Computed values

Within DFT-PBEsol, the Σ17 (334)[1-10] symmetric tilt grain boundary in diamond-cubic Si (remark: from thin grains and few k-points, so it can be tenths of an eV off; may depend on the cell's size) is found to have an energy of the highest occupied state relative to the bulk valence-band top of -0.02 eV and a lowest unoccupied level minus the bulk CBM of 0.01 eV. the (-311) twin interface in beta-Ga2O3 was studied in DFT-r2SCAN (remark: from thin grains and few k-points, so it can be tenths of an eV off; the two grains' band edges are offset, which narrows the gap), where its energy of the highest occupied state relative to the bulk valence-band top equals 0.25 eV and its lowest unoccupied level minus the bulk CBM equals -0.06 eV. the (111) twin interface in monoclinic HfO2 was studied in DFT-PBEsol (remark: from thin grains and few k-points, so it can be tenths of an eV off; the two grains' band edges are offset, which narrows the gap), where its energy of the highest occupied state relative to the bulk valence-band top equals 0.21 eV and its lowest unoccupied level minus the bulk CBM equals 0.20 eV. the Σ17 (223)/[1-10] symmetric tilt GB in B1-MgO was studied in DFT-r2SCAN (remark: from thin grains and few k-points, so it can be tenths of an eV off; the two grains' band edges are offset, which narrows the gap), where its energy of the highest occupied state relative to the bulk valence-band top equals 0.41 eV and its lowest unoccupied level minus the bulk CBM equals -1.04 eV. Within DFT-r2SCAN, the Σ13 (510)[001] symmetric tilt grain boundary in diamond-cubic C (remark: from thin grains and few k-points, so it can be tenths of an eV off; a lower structure may exist) is found to have an energy of the highest occupied state relative to the bulk valence-band top of -0.50 eV and a lowest unoccupied level minus the bulk CBM of -0.85 eV. the (301)[010] symmetric tilt grain boundary in rutile TiO2 was studied in DFT-r2SCAN (remark: from thin grains and few k-points, so it can be tenths of an eV off; may depend on the cell's size), where its energy of the highest occupied state relative to the bulk valence-band top equals -0.08 eV and its lowest unoccupied level minus the bulk CBM equals 0.09 eV. the (411) twin boundary in rutile SnO2 was studied in DFT-r2SCAN (remark: from thin grains and few k-points, so it can be tenths of an eV off; the two grains' band edges are offset, which narrows the gap; a lower structure may exist), where its energy of the highest occupied state relative to the bulk valence-band top equals 0.51 eV and its lowest unoccupied level minus the bulk CBM equals -0.09 eV. Within DFT-PBEsol, the (011) twin interface in monoclinic ZrO2 (remark: from thin grains and few k-points, so it can be tenths of an eV off; the two grains' band edges are offset, which narrows the gap; may depend on the cell's size) is found to have an energy of the highest occupied state relative to the bulk valence-band top of 0.05 eV and a lowest unoccupied level minus the bulk CBM of 0.24 eV. the Σ51 (117)[1-10] symmetric tilt grain boundary in diamond-cubic Ge was studied in DFT-r2SCAN (remark: from thin grains and few k-points, so it can be tenths of an eV off; may depend on the cell's size), where its energy of the highest occupied state relative to the bulk valence-band top equals -0.28 eV and its lowest unoccupied level minus the bulk CBM equals -0.09 eV.